corundum-type Mg$_{4}$O$_{9}$Ta$_{2}$ by r²SCAN => bulk modulus 163 GPa
LuMoO$_{4}$ [C2/c, monoclinic] by HSE => calculated band gap 1.51 eV
Sc5S7 [C2/m] by phonons alone in r2SCAN, at 300 K => mean free path of electrons at 300 K in r2SCAN, with any correction for spin-orbit coupling 6.9 nm, phonon-limited resistivity at 300 K in r2SCAN, with any correction for spin-orbit coupling 82.41 μΩ cm
In$_{4}$NiSr [Cmcm, orthorhombic] by phonons alone in r2SCAN, at 300 K => mean free path of electrons at 300 K in r2SCAN 10.4 nm
FeOBr (iron(III) oxide bromide) [Pmmn, orthorhombic], temperature: 300, grain: 20 by Boltzmann equation in PET-OMat, on a structure that the potential relaxed and DFT didn't (remark: without scattering by spins) => mean lattice thermal conductivity at 300 K by the Boltzmann equation in a learned potential 7.92 W/(m K), mean lattice thermal conductivity with one isotope of each element at 300 K by the Boltzmann equation in a learned potential 7.98 W/(m K), mean lattice thermal conductivity in grains of 20 nm at 300 K by the Boltzmann equation in a learned potential 2.86 W/(m K)
Cu$_{2}$S$_{5}$Sr$_{2}$Zr [C2/m, monoclinic], temperature: 900, bands: hse06, doping: 19 by Boltzmann transport with scattering in proportion to the density of states (r2SCAN's bands fitted to HSE06's, with spin-orbit coupling) => Seebeck coefficient with 10¹⁹ electrons per cm³ at 900 K, with scattering in proportion to the density of states -359 μV/K, Seebeck coefficient with 10¹⁹ holes per cm³ at 900 K, with scattering in proportion to the density of states 399 μV/K
Ca2Rh3Bi5 [Cmc21], gap: HSE06 by r2SCAN, with independent particles => thickness for an optical density of 3 at 193 nm 52 nm, film's refractive index n at 193 nm 1.25, film's extinction coefficient k at 193 nm 2.14
Ag$_{2}$Te$_{3}$Zr [C2/m, monoclinic] by Boltzmann equation in the hybrid HSE06 => share of the lattice thermal conductivity that is tunnelling between modes at 300 K by the Boltzmann equation in HSE06 12.53 %, ratio of the best direction's lattice thermal conductivity to the worst's at 300 K by the Boltzmann equation in HSE06 1.93, lattice thermal conductivity in its worst direction at 300 K by the Boltzmann equation in HSE06 0.59 W/(m K), mean width of the phonons, as a share of their frequency, at 300 K by the Boltzmann equation in HSE06 5.12 %, mean lattice thermal conductivity in HSE06 at 300 K 0.889 W/(m K)